First-principles data

compound & symmetry & case & theory & remark & calculated energy band gap [eV] \\
\hline
(0 0 1) Ta4Nb surface & I4/m, #87 & slab thickness = 11.5 Å & HSE06 & - & 0.00 \\
(1 0 1) Tl2SeBr6 surface & I4/m, #87 & slab thickness = 5.9 Å & HSE06 & - & 2.89 \\
AuCu4Mg3Zn & Fmm2, #42 & - & HSE06 & - & 0.00 \\
CaZn2Sn2 & Fmmm & - & PBEsol & doubtful: it relaxed to a cell whose proportions differ from the given one's by over 8% & 0.00 \\